Computed values

TiTa2Mn (P4/mmm)
functional: SevenNet-l3i5 (machine-learned potential)
K0: 182 GPa

trigonal CsZnInF6 (P312)
functional: SevenNet-l3i5 (machine-learned potential)
K0: 29 GPa

monoclinic ordered ZnSe0.6S0.2Te0.2 (Cm)
functional: Stillinger-Weber (force field)
K0: 75 GPa

tetragonal Ti2Ag2NiCuZn2 (P-4m2)
functional: GGA-PBEsol
K0: 143 GPa

trigonal Al6AsSb5 (P3m1)
functional: PET-OMAD-S (machine-learned potential)
K0: 53 GPa

hexagonal BaRh2Ga3 (P6/mmm)
functional: GGA-PBEsol
K0: 98 GPa

tetragonal SrAgCuGe2 (I-4m2)
functional: GGA-PBEsol
K0: 77 GPa

trigonal NbWS3Te (P3m1)
functional: HSE06+D3(BJ)
K0: 71 GPa

cubic TiNb2Mo (F-43m)
functional: GGA-PBEsol
K0: 185 GPa

tetragonal Hf8Ag2CuNi (I4/mmm)
functional: GGA-PBEsol
K0: 131 GPa

CdY2ScC (P4/mmm)
functional: HSE
K0: 83 GPa

Au2CdSiTe4 (I-42m)
functional: PET-OMAD-S (machine-learned potential)
K0: 55 GPa

monoclinic ordered SrMgAg2Al1.5In0.5 (Cm)
functional: PET-MAD-S 1.6 (machine-learned potential)
K0: 52 GPa

rhombohedral Sr2PtZn3 (R-3m)
functional: GGA-PBEsol
K0: 63 GPa

Sc2RuPt (P4/mmm)
functional: r²SCAN
K0: 155 GPa

TaCuGe2 (P4/nmm)
functional: HSE
K0: 159 GPa

triclinic Cu2TeI3Br3 (P1)
functional: rVV10
K0: 19 GPa

monoclinic TiPtS2Se2 (C2/m)
functional: rVV10
K0: 38 GPa

hexagonal Sc6RuP2 (P-62m)
functional: GGA-PBEsol
K0: 96 GPa

hexagonal KTlSi (P-6m2)
functional: GGA-PBEsol
K0: 26 GPa

monoclinic CaZn3W4O16 (P2)
functional: GGA-PBEsol
K0: 139 GPa

monoclinic TaWRu4Ir2 (C2/m)
functional: PET-MAD-S 1.6 (machine-learned potential)
K0: 266 GPa

CdHgZn4Te6 (P3m1)
functional: Stillinger-Weber (force field)
K0: 49 GPa

tetragonal SrPdCuGe2 (I-4m2)
functional: GGA-PBEsol
K0: 86 GPa